First-principles data

Formula; Symmetry; Theory; Result
Ca2Cl8NaTl; P2/m; r2SCAN+rVV10; "average QTAIM charge of Na 0.89 e; average QTAIM charge of Tl 1.44 e; average QTAIM charge of Ca 1.60 e; average QTAIM charge of Cl -0.69 e"
I6K2O18Zr; R-3; DFT-r2SCAN; "nearest-neighbour I–O distance 1.81 angstrom; nearest-neighbour Zr–O distance 2.08 angstrom; nearest-neighbour K–O distance 2.88 angstrom"
C12H10CoN6O6; P21/c; r2SCAN+rVV10; "CB effective mass mn* within the layers 2.2 m₀; electron effective mass mn* (density of states) 3.4 m₀; effective conduction band density of states (300 K) 1.6e+20 cm^-3; separation between the lowest conduction band and the next one of the same spin 0.00 eV; exchange splitting between the conduction band minima of the two spin channels 0.40 eV; mdh* 18 m₀"
La2ScInO6; P21/c; DFT-r2SCAN; "Vzz at the La nucleus -13.1 ×10²¹ V/m²; lanthanum electric field gradient (EFG) asymmetry parameter 0.16; absolute value of the nuclear quadrupole coupling constant of lanthanum 65.3 MHz; highest zero-field quadrupole resonance frequency of the La nuclei 14.0 MHz; Vzz at the Sc nucleus -0.73 ×10²¹ V/m²; scandium electric field gradient (EFG) asymmetry parameter 0.88"
GeHfY; I4/mmm; DFT-r2SCAN; "Vzz at the Ge nucleus -0.28 ×10²¹ V/m²; germanium electric field gradient (EFG) asymmetry parameter 0.00; absolute value of the nuclear quadrupole coupling constant of germanium 1.34 MHz; highest zero-field quadrupole resonance frequency of the Ge nuclei 0.223 MHz"
Cs4IrO5; I4; DFT-r2SCAN; "energy above the convex hull 35 meV per atom; atomization energy per atom 3.69 eV atom⁻¹; D_calc 5.76 g/cc; DFT+SOC formation energy -1.296 eV atom⁻¹"
Na4ScTe8Y3; R-3m; r2SCAN+rVV10; "energy above the convex hull 6 meV per atom; atomization energy per atom 4.14 eV atom⁻¹; D_calc 4.85 g/cc; DFT+SOC formation energy -1.521 eV atom⁻¹"
FeNiPdPt; I-4m2; DFT-r2SCAN; D_calc 12.9 g/cc
Br8PaPbTl2; P2/m; r2SCAN+rVV10 shifted to the HSE06 gap; "principal refractive index at 589 nm (36° from a) 1.86; refractive index along the b axis at 589 nm 1.94; refractive index n for 589 nm light polarised at 36° to the c axis 2.02"
Cu4Li2S3; C2/m; DFT-HSE06; calculated band-gap energy 0.95 eV
Rh5TiZn4; P4/mmm; DFT-r2SCAN; average interband ε₂ between 800 and 2500 nm 30
Bi2MnO6Ti; R3; DFT-HSE06; "calculated min. direct gap 3.35 eV; calculated band gap with SOC 2.79 eV"